Calculations on CaMg2As2 (No. 164) with DFT (PBE) yield a bulk modulus B of 50 GPa.
Calculations on CuAu-ordered copper indium disulfide with DFT (r2SCAN) yield a bulk modulus B of 74 GPa. Experiment gives CuInS2 (chalcopyrite, I-42d) a bulk modulus of 71.1 GPa.
With PET-OMat-S (machine-learned potential), we obtain for InGa3As4 (No. 156) a bulk modulus B of 56 GPa.
Calculations on YbMg2Sb2 (No. 164) with DFT (PBEsol) yield a bulk modulus B of 45 GPa.
Calculations on Ga3InN4 (No. 215) with revPBE yield a bulk modulus B of 145 GPa.
With PET-OMat-S (machine-learned potential), we obtain for Ni2Ag3Cu11 (No. 156) a bulk modulus B of 134 GPa.
Calculations on Li2TaVN4 (No. 12) with MACE-MPA-0 (machine-learned potential) yield a bulk modulus B of 132 GPa.
With MACE-MPA-0 (machine-learned potential), we obtain for Ga3As2Sb (No. 156) a bulk modulus B of 52 GPa.
With SevenNet-0 (machine-learned potential), we obtain for fluorite-type gold dialuminide a bulk modulus B of 107 GPa.
Calculations on TiSiC2 (No. 160) with SevenNet-l3i5 (machine-learned potential) yield a bulk modulus B of 159 GPa.
With MACE-MPA-0 (machine-learned potential), we obtain for PtCo3Si4 (No. 146) a bulk modulus B of 229 GPa.
With PET-OMat-S (machine-learned potential), we obtain for Hf4ZrNbN6 (No. 156) a bulk modulus B of 253 GPa.
Calculations on Sc2GaAl2N5 (R-3m) with PET-MAD-S 1.6+D3(BJ) (machine-learned potential) yield a bulk modulus B of 239 GPa.
With DFT (PBE), we obtain for hcp cobalt metal a bulk modulus B of 215 GPa. When it is measured, the bulk modulus is 190.3 GPa (hcp, 298 K, self-consistent average of single-crystal elastic constants).
Calculations on FeSi-type ruthenium monosilicide with DFT (PBEsol) yield a bulk modulus B of 231 GPa.
Calculations on BaPd2Sb2 (No. 123) with PET-OMat-S (machine-learned potential) yield a bulk modulus B of 56 GPa.
Calculations on β-Sn3N4 (P63/m) with PET-MAD-S 1.6 (machine-learned potential) yield a bulk modulus B of 116 GPa. Experimentally, Sn3N4 (γ, spinel, Fd-3m) has a bulk modulus of 149 GPa (equation of state).
Calculations on LiGaSiO4 (C2/m) with MACE-MPA-0 (machine-learned potential) yield a bulk modulus B of 125 GPa.
With DFT (PBE), we obtain for wurtzite gallium mononitride (No. 186) a bulk modulus B of 172 GPa. In the lab, it shows a bulk modulus of 188 GPa (hexagonal).
With MACE-MPA-0 (machine-learned potential), we obtain for InScO2 (No. 194) a bulk modulus B of 123 GPa.
Calculations on AgCu2AuSn2 (No. 107) with PET-OMat-S (machine-learned potential) yield a bulk modulus B of 80 GPa.
With PET-OMat-S (machine-learned potential), we obtain for Sc5In2N7 (No. 139) a bulk modulus B of 182 GPa.
With PBE+D3(BJ), we obtain for As2S3 (C2/m) (on the lattice of As2Se3) a bulk modulus B of 11 GPa. Measurements on unstrained As2S3 (amorphous) find a bulk modulus of 13 GPa (adiabatic).
Calculations on Cu2HgSiTe4 (No. 40) with DFT-LDA yield a bulk modulus B of 59 GPa.